{"formula": "LuGe2", "sg": "Cmcm, #63", "xc": "r2SCAN+rVV10", "formation energy [eV/atom]": -0.62}
{"formula": "SrNiO2", "sg": "Fd-3m", "xc": "r2SCAN+U", "formation energy [eV/atom]": -1.96}
{"formula": "Sn2CrTlSe6", "sg": "C2/m, #12", "xc": "r2SCAN+rVV10", "formation energy [eV/atom]": -0.56}
{"formula": "Cd4Pd2MgCa3", "sg": "P4/mbm, #127", "xc": "DFT-r2SCAN", "formation energy [eV/atom]": -0.51}
{"formula": "AuCuS", "sg": "Cmme, #67", "xc": "DFT-r2SCAN", "formation energy [eV/atom]": -0.12}
{"formula": "Si8BAs", "sg": "P1, #1", "xc": "DFT-r2SCAN", "formation energy [eV/atom]": -0.01}
{"formula": "LiN", "sg": "I-4m2, #119", "xc": "DFT-r2SCAN", "formation energy [eV/atom]": -0.37}
{"formula": "ZnMgLi2Sb2", "sg": "I-42d, #122", "xc": "rev-vdW-DF2", "formation energy [eV/atom]": -0.47}
{"formula": "RbB2F7", "sg": "P1, #1", "xc": "DFT-r2SCAN", "formation energy [eV/atom]": -3.15}
{"formula": "CoMo2P3", "sg": "P63/mmc, #194", "xc": "DFT-r2SCAN", "formation energy [eV/atom]": -0.65}
{"formula": "Nb3SbS6", "sg": "P63/mcm", "xc": "DFT-r2SCAN", "formation energy [eV/atom]": -1.10}
{"formula": "Ag2Li", "sg": "P-3m1, #164", "xc": "optB86b-vdW", "formation energy [eV/atom]": -0.11}